Computed values

[r²SCAN] an N vacancy with added 2 H near the interface of Al2O3 on GaN(0001), 1.5 Å into the GaN from interface 1, the Ga face, (0001), of GaN against Al2O3 (remark: one site in one model; the defect moves or rebonds away from this site; includes a wider rearrangement of the stack; not checked against measurements): binding energy (positive if bound) relative to 2 separate atoms of interstitial H 5.1 Å into the GaN (Fermi level at the CBM of GaN) = 3.02 eV